Simulation summary

Q: What does ωB97M-V/SMD//B3LYP-D4 give for the transition state in the aqueous oxidation of the Si-H bond of Si(OSiH3)(SiH3)2-H (a cluster model of silicon's native oxide) by H2SO5 (3 further explicit waters, etchant at 1 mol/L, its parts already together, one-step oxidation; at this point: Si-O forms, H-O forms, Si-H breaks, O-O breaks and H transfer)?
A: The bond order (Wiberg) of the Si–H linkage to the departing fragment is 0.74, the IAO charge on the central Si atom is 0.78 e, the charge of the departing H atom in the intrinsic atomic orbital basis is -0.12 e and the WBI of the forming Si–O bond is 0.35.

Task: estimate the RPBE on rescaled rev-vdW-DF2 geometries result for subsurface interstitial H under the Pt(111) surface (2.1 H atoms/nm², most stable site 2.15 to 4.3 Å deep).
Answer: absorption energy of H relative to ½ H₂(g) (negative = exothermic) 0.69 eV

Task: estimate the optB86b-vdW result for a stack of two WSSe monolayers with opposing dipoles (Se-W-S/S-W-Se) in the AbA BcB arrangement (biaxial strain ε = +2%, site order: bottom to top, uppercase = anion) (remark: not checked against measurements).
Answer: energy of the valence band top measured from the vacuum level above -4.662 eV and conduction band edge with respect to the vacuum level above the slab -3.875 eV

Task: estimate the r2SCAN+rVV10 result for one Re atom on free-standing monolayer 1H-MoS₂ with O substituting both S atoms of one column (where the adatom comes to rest) (remark: this method missed its lab check).
Answer: distance from the sheet's mid-plane 1.72 angstrom

Q: What does RPBE at r2SCAN's lattice give for a Be–Sc defect pair (Beᵢ–Sc(Ga)) in gallium mononitride (charge +2, Cs symmetry, local vibrational mode: the 2nd highest of 7)?
A: The harmonic vibrational wavenumber is 826 cm^-1.

Task: estimate the r²SCAN result for B at the Cu/TiN coincidence phase boundary with (111) planes facing each other and Ti-terminated TiN (one impurity atom per 0.66 nm², near-coincidence match of 4:3 surface cells, in-plane rotation 30°, misfit accommodated by straining TiN -2.4% and -2.4%) (remark: this method missed its lab check; an idealized interface, with no sites tried inside the TiN; the conductor would break within itself first).
Answer: Rice-Wang change in cleavage work per impurity atom (negative when embrittling), impurity left on the TiN side of the cleaved interface 0.47 eV and segregation-induced change in W_sep per unit area (solute staying on the TiN fracture surface) 0.11 J/m²

Q: What does r2SCAN+rVV10 give for one Ca atom on free-standing monolayer 1H-MoTe2 with one Te vacancy in the upper face (where it lands from above) (remark: this method missed its lab check)?
A: The out-of-plane position relative to the sheet center plane is 2.44 angstrom.

Task: estimate the DD-r2SCAN result for a Na–Au defect pair (Naᵢ–Au(Si)) in elemental silicon (spin-polarized, total moment 1 μB at charge state +1 and 0 μB at charge state 0) (remark: the spin is unsure; such values missed their lab check).
Answer: 0 K emission peak width (FWHM) for capture of a CBM electron by the +1 charge state 0.11 eV and PL band width W(0 K) for hole capture by the 0 state 0.11 eV